Computed values

rVV10 run on NbReS4 (space group #2), tantalum atom occupying a niobium lattice site, site fraction 1/6 (remark: doubtful: the cells may differ in a second way, such as a distortion that only some of them made, so their differences needn't come from the stated change) finished: substitution energy E_sub = -0.07 eV
HLE17 run on BeO (space group #223), nitrogen atom occupying an oxygen lattice site, site fraction 1/24 finished: total spin magnetic moment of the cell = 1.005 μB, highest spin moment of any atom = 0.553 μB
PBEsol run on A15 Cr3Ir, lead atom occupying an iridium lattice site, site fraction 1/8 finished: substitution energy E_sub = 2.80 eV
v2-sregTM run on (110) Mg3RhCu2 surface (space group #123), 11.1 Å slab finished: work function φ = 4.18 eV
mBEEF run on Fe6Co3Pt4Ni3 (space group #65), iridium atom occupying a cobalt lattice site (next to 8 Fe and 4 Pt), site fraction 1/6 (remark: doubtful: it includes the strain energy of another functional's geometry) finished: substitution energy E_sub = 0.26 eV
PBEsol run on Fe5Co3B4 (space group #8), nickel atom occupying an iron lattice site (site 4 of 5), site fraction 1/15 finished: near-Fermi-level density of states (DOS, window half-width ≈ 0.4 eV) = 0.841 states/eV per atom, spin polarization near the Fermi level = -26.29 %, total spin magnetic moment of the cell = 33.83 μB, highest spin moment of any atom = 2.007 μB
r2SCAN run on MoZn6 (space group Fm-3m) finished: near-Fermi-level density of states (DOS, window half-width ≈ 0.4 eV) = 0.605 states/eV per atom
r2SCAN run on MgZn2CoF8 (space group #2) finished: atomic volume = 11.4 Å³ per atom
HSE03 run on In3Se4 (space group #215) finished: near-Fermi-level density of states (DOS, window half-width ≈ 0.4 eV) = 0.308 states/eV per atom
r2SCAN run on (010) SnPtO4 surface (space group #65), 13.2 Å slab (remark: doubtful) finished: work function φ = 6.29 eV
r2SCAN+rVV10+SOC run on (100) HfRuPtSi2 surface (space group #119), 7.9 Å slab finished: near-Fermi-level density of states (DOS, window half-width ≈ 0.2 eV) = 0.544 states/eV per atom
mBEEF run on Ca2NiCu (space group R3m), (11-20) surface, 8.1 Å film finished: near-Fermi-level density of states (DOS, window half-width ≈ 0.2 eV) = 0.691 states/eV per atom
r2SCAN run on Ti4Mn2FePd (space group #119) finished: near-Fermi-level density of states (DOS, window half-width ≈ 0.4 eV) = 0.472 states/eV per atom
optB88-vdW run on TaWSe4 (space group Pmma), neutral W-on-Se antisite (next to 2 Ta and 1 W), 24-atom cell, from the pure elements (remark: doubtful: it includes the strain energy of another functional's geometry) finished: defect formation energy = 4.23 eV
HSE06 run on CuAlTe2 (space group #122), nickel atom occupying a copper lattice site, site fraction 1/8 finished: total spin magnetic moment of the cell = 1 μB, highest spin moment of any atom = 0.921 μB
r2SCAN-L run on Ti8C5O3 (space group #166), neutral oxygen monovacancy, 32-atom simulation cell finished: near-Fermi-level density of states (DOS, window half-width ≈ 0.4 eV) = 0.361 states/eV per atom